Calculated properties

crystal, symmetry, method, theoretical smallest valence-to-conduction band separation at the same k-point [eV], theoretical electronic band gap E_g with SOC included [eV]
As1 Cl1 O1, C2, DFT-HSE06, 4.41, 4.38